Computed values

Q: What does r2SCAN give for Sr₂Au₃Ge in R3̄m, No. 166 ((0001) in-plane biaxial strain of -0.75%)?
A: The strain along the (0001) plane normal is 0.676 %.

Task: estimate the HSE06 result for Ba₃HfZrTiO₉ in P3m1, No. 156 ((0001) in-plane biaxial strain of +2%).
Answer: strain along the (0001) plane normal -1.222 %

Task: estimate the r2SCAN result for Al₅P₄Sb in R3m, No. 160 ((0001) in-plane biaxial strain of -0.5%).
Answer: strain along the (0001) plane normal 0.251 %

Task: estimate the HSE06 result for RbLi₂SbBr₆ in R3̄, No. 148 ((0001) in-plane biaxial strain of -1.6%).
Answer: strain along the (0001) plane normal 1.058 %

Task: estimate the r2SCAN result for ilmenite-type LN in R3̄, No. 148 ((0001) in-plane biaxial strain of +1%).
Answer: strain along the (0001) plane normal -0.279 %

Q: What does r2SCAN give for CdAl₄As₄S in R3m, No. 160 ((0001) in-plane biaxial strain of +1.5%)?
A: The strain along the (0001) plane normal is -0.788 %.

Q: What does r2SCAN+D3(BJ) give for ZrSSe in P3m1, No. 156 ((0001) in-plane biaxial strain of +2%)?
A: The strain along the (0001) plane normal is -0.975 %.

Task: estimate the PBEsol result for AlBN2 in R3m (+1% biaxial strain in the (0001) plane).
Answer: strain along the (0001) plane normal -0.298 %

Q: What does r2SCAN give for InAl₅N₄As₂ in R3, No. 146 ((0001) in-plane biaxial strain of +2.4%)?
A: The strain along the (0001) plane normal is -1.302 %.

Q: What does r2SCAN+D3(BJ) give for HfSnS₄ in P3̄m1, No. 164 ((0001) in-plane biaxial strain of +0.5%)?
A: The strain along the (0001) plane normal is -0.282 %.

Q: What does r2SCAN+rVV10 give for tin monotelluride in R3̄m, No. 166 ((0001) in-plane biaxial strain of +0.75%)?
A: The strain along the (0001) plane normal is -0.891 %.

Q: What does r2SCAN+D3(BJ) give for scandium triiodide in R3̄, No. 148 ((0001) in-plane biaxial strain of +1.5%)?
A: The strain along the (0001) plane normal is -0.524 %.

Q: What does HSE06 give for Li₁₀N₃Br in P6̄m2, No. 187 ((0001) in-plane biaxial strain of +2%)?
A: The strain along the (0001) plane normal is -0.231 %.

Task: estimate the r2SCAN result for TaRhCo in P6₃/mmc, No. 194 ((0001) in-plane biaxial strain of -1.5%).
Answer: strain along the (0001) plane normal 1.041 %

Task: estimate the r2SCAN+D3(BJ) result for tantalum(IV) sulfide in R3̄m, No. 166 ((0001) in-plane biaxial strain of -1.6%).
Answer: strain along the (0001) plane normal 0.606 %

Q: What does r2SCAN+D3(BJ) give for HfZr₃Se₆Te₂ in P3m1, No. 156 ((0001) in-plane biaxial strain of -0.75%)?
A: The strain along the (0001) plane normal is 0.351 %.

Q: What does r2SCAN+rVV10 give for hexagonal boron nitride ((0001) in-plane biaxial strain of +1.2%)?
A: The strain along the (0001) plane normal is -0.012 %.

Q: What does r2SCAN+D3(BJ) give for YHBr₂ in P6₃/mmc, No. 194 ((0001) in-plane biaxial strain of -2.4%)?
A: The strain along the (0001) plane normal is 1.067 %.

Q: What does r2SCAN give for ZnMoN₂ in P6₃/mmc, No. 194 ((0001) in-plane biaxial strain of +0.5%)?
A: The strain along the (0001) plane normal is -0.250 %.

Task: estimate the r2SCAN result for TiAlO₃ in R3̄, No. 148 ((0001) in-plane biaxial strain of +0.5%).
Answer: strain along the (0001) plane normal -0.371 %

Task: estimate the r2SCAN+rVV10 result for TaWSe₃Te in P3m1, No. 156 ((0001) in-plane biaxial strain of +1.5%).
Answer: strain along the (0001) plane normal -0.510 %

Task: estimate the r2SCAN result for ZrSiC2 in P3m1 (+2.4% biaxial strain in the (0001) plane).
Answer: strain along the (0001) plane normal -2.512 %

Q: What does r2SCAN+D3(BJ) give for HfSnS2Se2 in P-3m1 (-1% biaxial strain in the (0001) plane)?
A: The strain along the (0001) plane normal is 0.589 %.

Q: What does r2SCAN give for PdPt2Bi2 in R-3m (-1% biaxial strain in the (0001) plane)?
A: The strain along the (0001) plane normal is 1.157 %.